At the r2SCAN level, BaSeO2(SO4) (space group P21) shows a crystal density of 3.66 g/cc and a crystal binding energy relative to isolated atoms of 4.52 eV atom⁻¹.

According to r2SCAN+rVV10, Nb5Se4 (space group I4/m) has a crystal density of 7.69 g/cc, a crystal binding energy relative to isolated atoms of 5.78 eV atom⁻¹ and a DOS at the Fermi level of 0.526 per eV per atom.

According to r2SCAN+rVV10, YInMo3O8 (space group R-3m) has a crystal density of 5.85 g/cc and a crystal binding energy relative to isolated atoms of 6.00 eV atom⁻¹.

According to r2SCAN+U, SrCuCrF6 (space group P-31c) has a crystal density of 4.04 g/cc and an energy relative to the most stable decomposition products of 107 meV/atom.

At the r2SCAN+rVV10 level, LiGeTe2 (space group P2/m) shows a crystal density of 4.95 g/cc, an energy relative to the most stable decomposition products of 9 meV/atom, a crystal binding energy relative to isolated atoms of 3.15 eV atom⁻¹ and a DOS at the Fermi level of 0.05 per eV per atom. Experimentally, LiGeTe2 (triclinic) has a density of 4.9 g/cm³ (X-ray density).

According to r2SCAN, Sn4Si (space group I41/a) has a crystal density of 5.25 g/cc, an energy relative to the most stable decomposition products of 68 meV/atom, a crystal binding energy relative to isolated atoms of 3.47 eV atom⁻¹ and a DOS at the Fermi level of 0.00 per eV per atom.

According to r2SCAN+rVV10, CsCl-type cobalt monosilicide (space group Pm-3m) has a crystal density of 6.89 g/cc, a crystal binding energy relative to isolated atoms of 5.25 eV atom⁻¹ and a DOS at the Fermi level of 0.306 per eV per atom. In experiments on CoSi (P213), the density is 6.56 g/cm³ (300 K).

According to r2SCAN, CaMnTiN3 (space group Imm2) has a crystal density of 4.42 g/cc, an energy relative to the most stable decomposition products of 10 meV/atom and a crystal binding energy relative to isolated atoms of 5.34 eV atom⁻¹.

According to r2SCAN+U, BeCoAlO4 (space group Pnma) has a crystal density of 4.64 g/cc and an energy relative to the most stable decomposition products of -10 meV/atom.

At the r2SCAN level, MgAl3GeN5 (space group P21) shows a crystal density of 3.78 g/cc, an energy relative to the most stable decomposition products of 17 meV/atom and a crystal binding energy relative to isolated atoms of 5.29 eV atom⁻¹.

At the r2SCAN+D4 level, W3Se2S12 (space group P1) shows a crystal density of 4.48 g/cc and an energy relative to the most stable decomposition products of 50 meV/atom.

According to r2SCAN+U, Ca4NiO5 (space group P-3m1) has a crystal density of 3.91 g/cc and an energy relative to the most stable decomposition products of 145 meV/atom.

According to r2SCAN, Be6In5Al7Si6N24 (space group P1) has a crystal density of 4.48 g/cc, an energy relative to the most stable decomposition products of 55 meV/atom and a crystal binding energy relative to isolated atoms of 5.37 eV atom⁻¹.

According to r2SCAN+rVV10, Gd2SnO4 (space group P21/m) has a crystal density of 6.84 g/cc, an energy relative to the most stable decomposition products of 85 meV/atom and a crystal binding energy relative to isolated atoms of 6.42 eV atom⁻¹.

According to r2SCAN+rVV10, Ti2V3P5 (space group C2221) has a crystal density of 4.53 g/cc, an energy relative to the most stable decomposition products of 39 meV/atom, a crystal binding energy relative to isolated atoms of 5.29 eV atom⁻¹ and a DOS at the Fermi level of 0.38 per eV per atom.

At the r2SCAN+rVV10 level, LaLuTe3 (space group Pnma) shows a crystal density of 6.98 g/cc, an energy relative to the most stable decomposition products of 11 meV/atom and a crystal binding energy relative to isolated atoms of 4.98 eV atom⁻¹.

According to r2SCAN, Zr3Nb4N8 (space group P2/m) has a crystal density of 7.13 g/cc, an energy relative to the most stable decomposition products of 54 meV/atom, a crystal binding energy relative to isolated atoms of 6.91 eV atom⁻¹ and a DOS at the Fermi level of 0.07 per eV per atom.

At the r2SCAN level, hexagonal Sc3In (space group P63/mmc) shows a crystal density of 4.48 g/cc, an energy relative to the most stable decomposition products of -24 meV/atom, a crystal binding energy relative to isolated atoms of 4.00 eV atom⁻¹ and a DOS at the Fermi level of 0.77 per eV per atom. Experiment gives Sc3In (P63/mmc) a density of 4.38 g/cm³ (hexagonal).

According to r2SCAN, Li3NbO3 (space group P63/mmc) has a crystal density of 3.13 g/cc, an energy relative to the most stable decomposition products of 217 meV/atom and a crystal binding energy relative to isolated atoms of 4.93 eV atom⁻¹.

At the r2SCAN level, rocksalt lanthanum monoarsenide (space group Fm-3m) shows a crystal density of 5.96 g/cc, an energy relative to the most stable decomposition products of -270 meV/atom and a crystal binding energy relative to isolated atoms of 5.24 eV atom⁻¹. When it is measured, the cohesive energy is 1039 kJ/mol (heats of formation).

According to r2SCAN+rVV10, ScWP2 (space group P1) has a crystal density of 7.22 g/cc, an energy relative to the most stable decomposition products of 83 meV/atom, a crystal binding energy relative to isolated atoms of 5.92 eV atom⁻¹ and a DOS at the Fermi level of 0.29 per eV per atom.

At the r2SCAN level, CuMgMo2N3 (space group P1) shows a crystal density of 7.39 g/cc, an energy relative to the most stable decomposition products of 91 meV/atom, a crystal binding energy relative to isolated atoms of 5.14 eV atom⁻¹ and a DOS at the Fermi level of 0.17 per eV per atom.

According to r2SCAN+U, LaCoInO5 (space group Pnma) has a crystal density of 6.04 g/cc, an energy relative to the most stable decomposition products of 170 meV/atom and a DOS at the Fermi level of 0.11 per eV per atom.

At the r2SCAN+rVV10 level, iridium ditelluride (space group P-3m1) shows a crystal density of 10.17 g/cc, a crystal binding energy relative to isolated atoms of 4.51 eV atom⁻¹ and a DOS at the Fermi level of 0.566 per eV per atom. When it is measured, the density is 10.3 g/cm³ (X-ray density).